Calculated properties

TlPrS2O8 [No. 148] / HSE (remark: 4f levels left out) / calculated electronic band gap: 6.57 eV
SnY5Si2 [No. 140] / r²SCAN / calculated electronic band gap: 0.00 eV
InAuO2 [No. 166] / HSE / calculated electronic band gap: 1.04 eV
NiLa3Sr [No. 221] / r²SCAN / calculated electronic band gap: 0.00 eV